{"formula": "monoclinic PNBrCl", "sg": "Cm, #8", "case": "2/2 SL", "xc": "evGW+BSE", "exciton binding energy (lowest direct state) [eV]": 1.944, "photon energy of the first optically allowed exciton resonance [eV]": 5.817, "n at 589 nm including e–h interaction": 1.703}
{"formula": "tetragonal LaKF₄", "sg": "P4/mmm, #123", "xc": "HSE06+BSE", "remark": "doubtful", "exciton binding energy (lowest direct state) [eV]": 2.362, "photon energy of the first optically allowed exciton resonance [eV]": 7.093, "lowest photon energy hν with α ≥ 10 μm⁻¹ [eV]": 6.949, "R at 589 nm [%]": 5.055, "refractive index n (λ = 589 nm)": 1.580}